With TASK, we obtain for a Ge•(Si₂Ge) dangling bond near the relaxed Si0.75Ge0.25(001)/SiO2 boundary (1.4 Å from interface 1 on the Si0.75Ge0.25 side) (remark: one site in one model; shallow levels aren't counted) a lowest-energy charge state with the Fermi level at the Si0.75Ge0.25 valence band edge of 0.00 e and a stable charge state at the CBM of Si0.75Ge0.25 of -1 e.